compound	system	method	remark	result
amorphous InGaZnO_x (In/Ga/Zn molar ratio 1/2/1)	O atom (of a hydroxyl; neighbours Ga at 1.87 Å (which has 4 O), Zn at 2.10 Å (5 O); H at 0.985 Å; 0.98 Å from the defect) at interstitial H (charge +1; as a hydroxyl; nearest metals Ga at 2.4 Å, Ga at 2.8 Å, Ga at 2.8 Å, Zn at 2.8 Å and Ga at 2.9 Å)	HSE06 on r²SCAN geometries	such values missed their lab check; a learned potential made the glass; includes a lasting rearrangement of the glass; the sign means little, as η is near 1	¹⁷O quadrupolar coupling constant C_Q 5.57 MHz; asymmetry parameter of the nuclear quadrupole interaction 0.81
amorphous InGaZnO_x (In/Ga/Zn molar ratio 2/1/2)	O atom (bonded to 1 In, 1 Ga and 1 Zn; 3.58 Å from the defect) at an O vacancy (charge 0; the missing O was bonded to 2 In and 1 Ga; nearest metals In at 1.5 Å, In at 2.0 Å, Ga at 2.1 Å, Ga at 3.2 Å and Zn at 3.4 Å)	HSE06 on r²SCAN geometries	such values missed their lab check; a learned potential made the glass	¹⁷O quadrupolar coupling constant C_Q -3.84 MHz
amorphous Ga-Zn-O with Ga:Zn = 2:1	O atom (bonded to 3 Ga; 3.64 Å from the defect) (the lower in coupling of 2 such) at interstitial H (charge +1; as a hydroxyl; nearest metals Ga at 2.3 Å, Ga at 2.4 Å, Ga at 2.6 Å, Ga at 3.3 Å and Ga at 3.3 Å)	LAK on r²SCAN geometries	such values missed their lab check; a learned potential made the glass; the sign means little, as η is near 1	¹⁷O quadrupolar coupling constant C_Q 3.95 MHz
amorphous In-Ga-Zn oxide (In:Ga:Zn = 2:1:3)	O atom (bonded to 2 In, 1 Ga and 1 Zn; 3.06 Å from the defect) at interstitial H (charge -1; as H on metal; nearest metals In at 1.9 Å, In at 2.0 Å, In at 3.0 Å, Zn at 3.5 Å and Zn at 3.6 Å)	DFT (r2SCAN)	such values missed their lab check; a learned potential made the glass; usually not the lowest form at this charge; includes a lasting rearrangement of the glass	¹⁷O quadrupolar coupling constant C_Q -2.55 MHz; asymmetry parameter of the nuclear quadrupole interaction 0.70
amorphous InGaZnO_x (In/Ga/Zn molar ratio 4/1/1)	O atom (bonded to 4 In; 3.31 Å from the defect) at an O vacancy (charge +2; the missing O was bonded to 2 In and 1 Ga; nearest metals Ga at 2.2 Å, In at 2.3 Å, In at 2.4 Å, Zn at 3.0 Å and In at 3.0 Å)	DFT (r2SCAN)	such values missed their lab check; a learned potential made the glass; includes a lasting rearrangement of the glass	¹⁷O quadrupolar coupling constant C_Q -2.19 MHz; asymmetry parameter of the nuclear quadrupole interaction 0.87
amorphous InGaZnO_x (In/Ga/Zn molar ratio 3/1/1)	O atom (bonded to 3 In at 2.09 to 2.17 Å), quenched, defect-free, sample ID 6	HSE06 on r²SCAN geometries	such values missed their lab check; a learned potential made the glass	¹⁷O quadrupolar coupling constant C_Q 5.70 MHz
amorphous In-Ga oxide (In:Ga = 1:5)	O atom (bonded to 3 Ga; 2.79 Å from the defect) at an O vacancy (charge 0; the missing O was bonded to 3 Ga; nearest metals Ga at 1.7 Å, Ga at 2.2 Å, Ga at 2.2 Å, Ga at 3.4 Å and Ga at 3.5 Å)	HSE06 on r²SCAN geometries	such values missed their lab check; a learned potential made the glass; includes a lasting rearrangement of the glass	¹⁷O quadrupolar coupling constant C_Q 4.85 MHz
amorphous In-Zn-O with In:Zn = 2:1	O atom (bonded to 2 In and 1 Zn; to 3 In and 1 Zn without the defect; 1.60 Å from the defect) at an O vacancy (charge +2; the missing O was bonded to 3 In and 1 Zn; nearest metals In at 2.3 Å, In at 2.5 Å, In at 2.6 Å, In at 2.8 Å and Zn at 2.9 Å)	DFT (r2SCAN)	such values missed their lab check; a learned potential made the glass; includes a lasting rearrangement of the glass	¹⁷O quadrupolar coupling constant C_Q -4.68 MHz; asymmetry parameter of the nuclear quadrupole interaction 0.70
amorphous InGaZnO_x (In/Ga/Zn molar ratio 2/3/1)	O atom (bonded to 2 In, 1 Ga and 1 Zn; 2.71 Å from the defect) at an O vacancy (charge 0; the missing O was bonded to 1 In, 1 Ga and 1 Zn; nearest metals In at 1.8 Å, Ga at 2.0 Å, Zn at 2.2 Å, In at 3.3 Å and In at 3.5 Å)	LAK on r²SCAN geometries	such values missed their lab check; a learned potential made the glass; includes a lasting rearrangement of the glass	¹⁷O quadrupolar coupling constant C_Q -1.83 MHz
amorphous Ga-Zn-O with Ga:Zn = 5:1	O atom (bonded to 2 Ga and 1 Zn; 2.79 Å from the defect) at an O vacancy (charge +2; the missing O was bonded to 2 Ga and 1 Zn; nearest metals Zn at 2.1 Å, Ga at 2.4 Å, Ga at 2.6 Å, Ga at 2.9 Å and Ga at 3.2 Å)	HSE06 on r²SCAN geometries	such values missed their lab check; a learned potential made the glass	¹⁷O quadrupolar coupling constant C_Q 5.68 MHz
amorphous InGaZnO_x (In/Ga/Zn molar ratio 1/1/2)	O atom (bonded to 2 In and 1 Ga; 2.42 Å from the defect) at interstitial H (charge -1; as a hydroxyl; nearest metals Zn at 2.4 Å, In at 2.6 Å, In at 2.7 Å, Ga at 2.9 Å and Zn at 2.9 Å)	LAK on r²SCAN geometries	such values missed their lab check; a learned potential made the glass; it may ionize in a larger cell; metals trap two of the electrons, and in HSE06 such forms are almost never as stable as charge +1; includes a lasting rearrangement of the glass	¹⁷O quadrupolar coupling constant C_Q 3.88 MHz
amorphous Ga-Zn-O with Ga:Zn = 1:2	O atom (bonded to 2 Ga and 1 Zn; 3.84 Å from the defect) at interstitial H (charge +1; as a hydroxyl; nearest metals Zn at 2.3 Å, Zn at 2.4 Å, Ga at 2.5 Å, Zn at 2.8 Å and Zn at 3.0 Å)	LAK on r²SCAN geometries	such values missed their lab check; a learned potential made the glass	¹⁷O quadrupolar coupling constant C_Q 4.82 MHz